Calculated properties

- ZrNb2CN2 [P3m1]: PBEsol enthalpy of formation -1.19 eV/atom
- trigonal Pb6C5Ge [P3m1]: LDA (remark: doubtful: this method may have relaxed the cell to another structure than the given one) enthalpy of formation 1.40 eV/atom
- rhombohedral ZnHgSTe [R3m]: PBE enthalpy of formation -0.34 eV/atom
- monoclinic PdPt3GeSi3 [Pm]: PBE enthalpy of formation -0.60 eV/atom
- monoclinic NiSnBi2O8 [C2/m]: PBE enthalpy of formation -0.91 eV/atom
- rhombohedral Li2Pd3SC8 [R-3m]: r2SCAN (remark: doubtful: it includes the strain energy of another functional's geometry) enthalpy of formation 1.52 eV/atom
- trigonal Mo4SeTe7 [P3m1]: PBEsol (remark: doubtful: it includes the strain energy of another functional's geometry) enthalpy of formation -0.32 eV/atom
- tetragonal AlSi2NbO8 [I-4m2]: LDA (remark: doubtful: it includes the strain energy of another functional's geometry) enthalpy of formation -3.02 eV/atom
- monoclinic Ho8FeRh4B12 [C2/m]: PBE enthalpy of formation -0.41 eV/atom
- trigonal Cd2AsI [P3m1]: LDA enthalpy of formation -0.31 eV/atom
- orthorhombic TaVO4 [Cmmm]: PBEsol (remark: not the ground state) enthalpy of formation -2.65 eV/atom
- orthorhombic InGa2As3 [C2221]: PBEsol enthalpy of formation -0.26 eV/atom
- trigonal HfTiTaN3 [P3m1]: PBE enthalpy of formation -1.45 eV/atom
- rhombohedral Li2TaNbO6 [R3]: r2SCAN enthalpy of formation -2.83 eV/atom
- monoclinic Ta3Nb2C5 [Cm]: PBEsol enthalpy of formation -0.24 eV/atom
- hexagonal RbNaBeF4 [P63]: SevenNet-0 (machine-learned potential) enthalpy of formation -3.01 eV/atom